At the r2SCAN meta-GGA level, Cr₂Te₄O₁₁ (space group P2₁) shows a net magnetization of 0.00 Bohr magnetons per atom. According to r2SCAN meta-GGA, Oᵢ in Hf₂MnIr (space group P4/mmm) has a binding energy of a single interstitial O atom of 4.12 eV, a lattice volume expansion due to a single oxygen interstitial of 4.7 Å^3 and a total magnetic moment of the cell with one extra O atom relative to the pristine cell of 0.00 μ_B. According to HSE06 hybrid DFT, Cu₂HgSnSe₂S₂ (space group C2) has a computed smallest direct band-gap energy E_g,dir of 0.59 eV, a mass density of 5.98 g/cm^3 and an energy relative to competing phases of 4 meV/atom. At the r²SCAN+rVV10 level, the (010) surface of Cd2SnGeN4 (space group Pc) shows a valence band maximum below the vacuum level of 5.53 eV.